Calculated properties

crystal	symmetry	system	method	remark	computed band gap [eV]
CuAg2KO2	I4/mmm	-	LAK	doubtful: so small a gap may close between the k-points	0.05
Ga4BSb5	Imm2	on the lattice of Al4BSb5	HISS+SOC	-	0.69
TlAu3Sc4	R-3m	at 3 gigapascals	HISS	-	0.00
Sc2C3N6	C2/m	-	B3PW91	-	3.27